[r2SCAN] Ca2NiAl3 (P63/mmc, No. 194): λ at the reflectance dip = 540 nm, reflectance at the dip = 53 %